Simulation summary

Formula & Space group & Case & Functional & Remark & Result \\
\hline
monoclinic HfO$_2$ & P2$_1$/c, No. 14 & complex formed by oxygen-site fluorine and hydrogen in an interstitial position, charge -1, spin 1/2, on the O site with 3 Hf at a mean 2.08 Å, about C1 symmetry, nucleus: Hf with 7 O at 2.05 to 2.26 Å, 3.41 Å from the atom with the most spin & HSE06 & hardly checked against measurements for such a metal; this charge is never the stable one; the orbital term is left out, and may be large; the isotropic part lacks core polarization & smallest-magnitude principal value of the ¹⁷⁷Hf hyperfine tensor 24.5 MHz; ¹⁷⁷Hf A-tensor eigenvalue of intermediate magnitude 25.8 MHz; principal component of A(¹⁷⁷Hf) with the largest absolute value 26.7 MHz \\
NH-decorated oxygen vacancy close to the a-SiO$_2$/a-InGaZnO$_4$ interface in model 2 & - & z = 0.5 Å into amorphous InGaZnO$_4$, with z = 0 at interface 2 & HISS & one site in one model; the defect moves or rebonds away from this site; a lower structure may be missing; not checked against measurements & binding energy E$_B$ w.r.t. an isolated NH radical (E$_F$ = (E$_C$ + E$_V$)/2 in a-InGaZnO$_4$, positive means bound) 2.11 eV; NH binding energy in the n-type limit (ε$_F$ at the CBM of amorphous InGaZnO$_4$, isolated-radical reference, positive means bound) 5.66 eV \\
amorphous phase of In-Ga-Zn-O with 3:2:1 cation stoichiometry & - & O atom (neighbours Ga at 2.00 Å (which has 6 O), Zn at 2.02 Å (4 O), In at 2.19 Å (5 O), In at 2.35 Å (5 O)), pristine, quenched model 2 & r2SCAN ΔSCF & not checked against measurements; a learned potential made the glass & O 1s chemical shift in binding energy, referenced to the average of all O sites in the defect-free film -0.52 eV \\
an adlayer of tmm on Ru(0001) & - & 1.02 nm² cell, tmm: trimethylenemethane & optB88-vdW//rev-vdW-DF2 & a forced packing, past saturation & E$_{form}$ per adsorbate (mean, 5.9 nm⁻², reference states CH$_4$(g), H$_2$(g)) 4.45 eV \\
amorphous phase of In-Ga-Zn-O with 2:1:1 cation stoichiometry & - & O atom (bonded to 3 In; 3.39 Å from the defect) at interstitial H (charge +1; as a hydroxyl; nearest metals Ga at 2.3 Å, In at 2.4 Å, Ga at 2.5 Å, Ga at 2.8 Å and In at 3.0 Å) & LAK on r2SCAN geometries & such values missed their lab check; a learned potential made the glass & nuclear quadrupole coupling constant C_Q of ¹⁷O 4.95 MHz \\
HfZrO$_4$ & Pc, No. 7 & hafnium-site copper, total spin moment of 1 μB in the -2 charge state and 0 μB in the -3 charge state & DD-r2SCAN & the host also self-traps holes; such values missed their lab check & vertical emission energy for radiative hole capture at charge state -3 3.17 eV; vertical excitation energy from the VBM to the defect level, initial charge state -2 5.59 eV \\
Al & Fm-3m, No. 225 & impurity-diffusion jump of one iron atom into a neighboring aluminum vacancy, hop length 2.83 Å, hop vector (0, 0.5, 0.5) in units of the lattice vectors a, b, c & PBEsol & not checked against measurements & migration barrier 1.31 eV \\
vapor-phase ligand metathesis of AlF$_3$ with BH$_3$ giving AlHF$_2$ and BH$_2$F & - & - & ωB97X-D3(BJ) & - & 298 K reaction entropy at 1 bar 21.4 J/(mol K); zero-point vibrational energy contribution to the heat of reaction 1.0 kJ mol⁻¹ \\
the aqueous conversion of [FeCl3(H2O)2]⁻ (trigonal bipyramidal, quintet) to [FeCl3(H2O)]⁻ (tetrahedral, quintet) & - & balanced by liquid water & PBE0-D3(BJ)/SMD//B3LYP-D4 with no outer waters & not checked against measurements & ΔG°(25 °C) -9.3 kJ mol⁻¹ \\
(Zn, Zr)-codoped w-GaN with Zn on 25% and Zr on 25% of cation sites & - & no applied stress, one quasirandom Ga$_{24}$Zn$_{12}$Zr$_{12}$N$_{48}$ supercell, single-domain homogeneous reversal by way of the h-BN-type structure & LDA & not checked against measurements & activation barrier for ferroelectric switching 181.5 meV per formula unit; energy of the switched state referenced to the as-built state, dopants staying on the same sites -2.7 meV per formula unit; spontaneous polarisation along c, taken as half the switched charge 112.3 μC/cm2 \\
pristine W(110) & - & H2 adsorbed on a full inhibitor layer of aniline (bound by aniline → C6H6N* + ½ H2; 2.0 per nm²), supercell area 1.48 nm², p$_{gas}$ = 10 Pa & transition-state theory on optB88-vdW//r2SCAN+rVV10 & r2SCAN+rVV10 missed its lab check on layers' densities and losses; includes a rearrangement of the surface; the adsorbed molecule has a nearly broken bond & log10 θ$_{mol}$,eq (fractional, non-reactive) at 250 °C -8.8 \\
polar Pca2₁ phase of Hf$_{0.5}$Zr$_{0.5}$O$_2$ with 6.25 cat.% Y and compensating vacancies on 1.56% of O sites & - & (001) film with ε$_{xx}$ = ε$_{yy}$ = -2% in the film plane, one quasirandom Hf$_{15}$Zr$_{15}$Y$_2$O$_{63}$ supercell, monodomain, index 1 for the long axis, index 3 for the polarization direction relative to fluorite & r2SCAN & not checked against measurements & second-order elastic constant C11 425 GPa; second-order elastic constant C22 395 GPa; second-order elastic constant C33 415 GPa; second-order elastic constant C23 146 GPa; second-order elastic constant C13 136 GPa; second-order elastic constant C12 191 GPa \\
gaseous PH2(SiMe3)⁺ & - & doublet, cation of: (trimethylsilyl)phosphine & ωB97X-D3(BJ) & - & q$_{Hirshfeld}$(P) 0.35 e; stockholder (Hirshfeld) charge on each H atom attached solely to the central P 0.07 e; Hirshfeld charge on the trimethylsilyl ligand 0.51 e; P Hirshfeld spin population 0.84; Hirshfeld spin population ρ$_{spin}$ of each single-atom H substituent on the central P 0.03; Hirshfeld spin population on the trimethylsilyl ligand 0.10 \\
the aqueous conversion of [Ga(CH3N5)(OH)2(H2O)3]⁺ (octahedral, singlet, ligand bound by 1 ring N, protonated at ring N) to [Ga(CH2N5)(OH)(H2O)4]⁺ (octahedral, singlet, ligand bound by 1 ring N) & - & balanced by liquid water; ligand, in any protonation state: 5-aminotetrazolate & r2SCAN-D4/SMD//B3LYP-D4 with no outer waters & not checked against measurements & ΔG°(25 °C) 4.2 kJ mol⁻¹ \\
8-formula-unit anatase TiO$_2$ cell containing 2 Al_Ti and 1 oxygen vacancy (V_O) & - & lowest arrangement found, (101) film at 0% biaxial strain, space group P-1, the ideal anatase cell's axes & PBEsol & the same calculation in PBEsol on the r2SCAN+rVV10 structure missed its lab check; the anatase cell is partly reconstructed; for one orientation of the dopants & high-frequency dielectric constant along a 5.44; relative permittivity at optical frequencies for E ∥ b 5.44; ε$_∞$ along c 5.52 \\
solid Sn(C6H6NSe)(Me)2Cl (C6H6NSe has SMILES Cc1cccnc1[Se-]) & - & molecular solid, P21/c, 4 f.u. per primitive cell & rev-vdW-DF2 & - & mean distance between bonded tin and chlorine atoms 2.515 Å; mean distance between bonded tin and selenium atoms 2.620 Å; mean distance between bonded tin and nitrogen atoms 2.405 Å; mean distance between bonded tin and carbon atoms 2.148 Å; minimum intermolecular Cl–H distance 2.74 Å; shortest intermolecular carbon–carbon contact distance 3.38 Å \\
elementary step CH$_3$CH* → CH$_2$CH* + H* on Si-terminated MoSi$_2$(10-11) (hexagonal phase) & - & - & optB88-vdW//rev-vdW-DF2 & the same calculation in rev-vdW-DF2 missed its lab check & barrier height from the adsorbed reactant to the transition state 0.91 eV \\
amorphous phase of In-Ga-Zn-O with 4:1:1 cation stoichiometry & - & O vacancy holding two H (charge +2) & r2SCAN & not checked against measurements; a learned potential made the glass; without the cell's charged background, about 0.2 eV higher per unit of positive charge; with the core hole its sign may differ; some sites include a lasting rearrangement of the glass & initial-state O 1s core-level shift (CLS) in binding energy versus the same atoms in the pristine host, averaged first over non-OH O within a 4 Å radius of the defect and then over 4 defect sites 0.16 eV; initial-state ΔE$_B$(O 1s) (mean for non-hydroxyl O within 4 Å of the defect, referenced to the same atoms in the defect-free cell, lowest of 4 sites) 0.09 eV; maximum over 4 defect sites of the mean initial-state O 1s core-level binding-energy shift of non-hydroxyl O atoms within 4 Å of the defect, relative to the same atoms without the defect 0.24 eV \\
amorphous In-Ga oxide (In:Ga = 1:1) & - & O atom (bonded to 1 In and 2 Ga at 1.78 to 2.05 Å), defect-free, quenched sample 1 & r2SCAN with semicore states & such values missed their lab check; a learned potential made the glass & nuclear quadrupole coupling constant C_Q of ¹⁷O -4.28 MHz \\
interstitial O$_2$ in an amorphous In–Ga–Zn oxide with atomic ratio In:Ga:Zn = 1:1:4 & - & void-adjacent site where it sits as triplet O$_2$ in charge state 0, neither O bonded to a metal & HISS & a learned potential made the glass; not checked against measurements, and a related check on crystals missed; one site in one model & U_eff 0.65 eV \\
the reaction MoF5* + BH2* → MoF4* + BH2F* on Mo(110) precovered with 23.2 B per nm² & - & 1.12 nm² cell & optB88-vdW//rev-vdW-DF2 & the same calculation in rev-vdW-DF2 missed its lab check on clean surfaces' barriers; the clean surface's value is doubtful; the barrier may be too low, as DFT didn't follow the whole path; only an estimate, as no saddle converged; further bonds break past the saddle & ΔE$_a$,app (covered − clean), with gas-phase reference states 2.65 eV \\
reaction 2 Ru(acac)3(g) + 12 SiH2Cl2(g) → Ru2Si3(s) + 9 SiCl2(g) + 9 C2H2(g) + 12 CO(g) + 21 H2(g) + 6 HCl(g) & - & acac: acetylacetonate & rev-vdW-DF2 & this method missed its lab check, putting depositions too far uphill & ΔE$_{rxn}$ (electronic) 53.12 eV; reaction free energy at 200 °C with each gas at 1 bar 18.58 eV; reaction free energy at 300 °C with each gas at 1 bar 12.45 eV; reaction free energy at 400 °C with each gas at 1 bar 6.30 eV \\
OH-terminated amorphous SiO$_2$ (4.1 OH nm⁻²) & - & reaction [C2H3O2]* + Hf(OiPr)4 → OiPr* + [C2H3O2]Hf(OiPr)3 (Hf(OiPr)4 = tetraisopropoxohafnium) at a full inhibitor layer of acetic acid (bound by AcOH + OH* → C2H3O2* + H2O; 3.4 per nm²), less one molecule per cell,, supercell area of 1.45 nm² & ωB97M-V//r2SCAN+rVV10 & not checked against measurements; one patch of a glass that a learned potential made; the slab has a lower form & ΔE$_r$ for forming the adsorbed products from the non-interacting reactants -1.80 eV; reaction energy from the separated reactants to the separated products -0.31 eV \\
TiO$_2$:Ge (rutile, 1 Ge_Ti in 8 f.u.) & - & (101) film commensurately strained to RuO$_2$, P-1 symmetry, axes in the ideal rutile setting & PBEsol on r2SCAN+rVV10 geometries & this method missed its lab check & high-frequency dielectric constant along a 7.06; relative permittivity at optical frequencies for E ∥ b 6.87; ε$_∞$ along c 8.19 \\